Calculated properties

InGaZnO$_{4}$ with an amorphous structure, O atom (neighbours Zn at 1.99 Å (which has 5 O), In at 2.03 Å (5 O), In at 2.05 Å (5 O); 1.57 Å from the defect) at an O vacancy (charge +1; the missing O was bonded to 3 In and 1 Ga; nearest metals In at 2.0 Å, In at 2.1 Å, In at 2.4 Å, Ga at 2.4 Å and Ga at 2.9 Å) by LAK on r²SCAN geometries (remark: not checked against measurements; a learned potential made the glass; this form is never the stable one in HSE06) -> ¹⁷O isotropic hfcc -59.5 MHz, ¹⁷O hyperfine coupling A$_{xx}$ (smallest-magnitude principal value) -48.4 MHz, principal ¹⁷O hyperfine coupling constant of intermediate magnitude -48.6 MHz, ¹⁷O hyperfine principal value (largest in magnitude) -81.4 MHz